Simulation summary

Formula & Space group & System & Functional & Remark & Result \\
\hline
indium gallium aluminum oxide In2GaAlO6 & R3 & uniaxial [0001] strain of +3% & HSE06@PBE & - & calculated energy gap 3.4 eV \\
HfZrSiGeO8 & I-4m2 & - & DFT-PBE & doubtful: it includes the strain energy of another functional's geometry & E_form -2.8 eV/atom \\
MoTeSe & P3m1 & - & r²SCAN+rVV10 & doubtful: it includes the strain energy of another functional's geometry & E_form -0.3 eV/atom \\
ordered W0.5Mo0.5O2 & Cmmm & at p = 8 GPa & DFT-PBE & - & average volume per atom 11 A^3/atom \\